Computed values

TiPd<sub>2</sub> intermetallic (Immm, orthorhombic), neutral palladium vacancy
functional: r²SCAN with the RPA's correction
V_Pd formation energy (RPA-corrected): 2.10 eV